Formula; Symmetry; Case; Theory; Remark; Result
trirutile-type nickel tantalate; -; (001) facet, half a plane of NiO2 termination above TaO2; r²SCAN+U; -; "outward shift δz of outer Ni atoms with respect to mid-slab -0.22 angstrom; outward shift δz of outer O atoms with respect to mid-slab -0.15 angstrom"
Gd0.625Y0.375VO4; I41/amd; random alloy; r²SCAN; -; atomic volume 13.6 Å³/atom
Sr2GdO4; Pbam; (101) surface, ending in O over O and Sr; r²SCAN; -; outward shift δz of outer O atoms with respect to mid-slab -0.53 angstrom
zinc blende indium phosphide; F-43m; Be_In–Cd_In complex; HSE; -; complex binding energy (Be_In′ + Cd_In′ -> (Be_In–Cd_In)′′, positive = bound) -0.27 eV
CaNiPt; Imma; (011) facet, half a plane of Pt termination above Ca; r²SCAN; -; outward shift δz of outer Pt atoms with respect to mid-slab -0.14 angstrom
bixbyite indium oxide; -; migration of the N_O–Vac_O pair, q = +1; RPA+ on r²SCAN's orbitals; this method missed its lab check; ΔEm for three-dimensional migration 1.67 eV
Nb5S2; I4/mmm; -; r²SCAN+rVV10; -; atomic volume 17.1 Å³/atom
Al2FeNi; P4/mmm; (001) facet, half a plane of Al termination above FeNi; r²SCAN; -; outward shift δz of outer Al atoms with respect to mid-slab -0.12 angstrom
Al4Ge2La2Ni; I4/mmm; (001) facet, La termination above Ge; r²SCAN; -; vacuum work function 2.06 eV
AgAs2In3S2; P-4m2; (112) facet, S (out of AsS) termination above In, As (out of AsS) and AgIn; r²SCAN+rVV10; -; γ_surf 0.78 J/m2
rhombohedral barium titanate; -; -; r²SCAN; -; "shortest Ti–O distance 1.87 angstrom; shortest Ba–O distance 2.78 angstrom"
baddeleyite-type hafnium oxide; -; Al_Hf–Mg_Hf complex; PBE0; -; complex binding energy (Al_Hf′ + Mg_Hf′′ -> (Al_Hf–Mg_Hf)′′′, positive = bound) -0.18 eV
In3AlO6; R-3; N on O's site, site 18f at 0.02 0.2 0.4; r²SCAN with HSE06 band edges; further charges may be stable; "N_unpaired (q = +3) 0.00; N_unpaired (q = +1) 2; N_unpaired (q = 0) 1; N_unpaired (q = -1) 0.00"
VSe (vanadium monoselenide); P6_3/mmc; (10-12) facet, Se termination above 2 V; r²SCAN; -; magnetic moment within the atomic spheres of the uppermost V atoms 2.37 μ_B
GeNi4O8Ti; F-43m; (100) facet, half a plane of Ni2O4 termination above Ti, from the bulk band edges; HSE; -; IP 8.13 eV
Al4W; Cm; (010) facet, Al termination above 2 Al; r²SCAN; -; vacuum work function 3.94 eV
BiMnO6Sn; P4_2nm; (110) facet, O termination above O, O and Bi2Mn2Sn2O6; r²SCAN; -; "averaged surface energy E_surf 0.68 J/m2; directionally averaged mean tensile surface stress f 1.5 N/m"
hexagonal gallium nitride; -; As_N–Cd_Ga complex; HSE; As_N–Cd_Ga can rearrange into a lower defect; "complex binding energy (Fermi energy at mid-gap, positive = bound) -0.19 eV; complex binding energy (Fermi energy at the conduction band edge, positive = bound) -0.19 eV; complex binding energy (neutral defects, positive = bound) 0.85 eV"
Au2GaMgSr; I-4m2; (001) facet, Au termination above MgGa; r²SCAN; -; vacuum work function 4.41 eV
Hf2N (dihafnium nitride); Pnnm; (010) facet, Hf termination above N; r²SCAN; -; outward shift δz of outer Hf atoms with respect to mid-slab -0.18 angstrom
ordered SiTe1.5S0.5; Cm; (20-1) facet, Te termination above Te and 2 Si, from the bulk band edges; HSE; -; IP 5.43 eV
IrP2 (iridium diphosphide); P2_1/c; (001) facet, P termination above P and Ir; r²SCAN; -; γ_surf 1.56 J/m2
GdO3Ti; Pnma; -; r²SCAN+U; -; computed Eg 1.10 eV
CdI2; P3m1; -; r²SCAN+rVV10; -; "depth of the monolayer conduction band minimum below the vacuum level 3.73 eV; layer thickness between outermost atomic planes 3.44 angstrom; layer strain upon isolation from the bulk 0.0 %; repeat distance per layer in the bulk 6.89 angstrom; shortest interlayer contact 4.24 angstrom"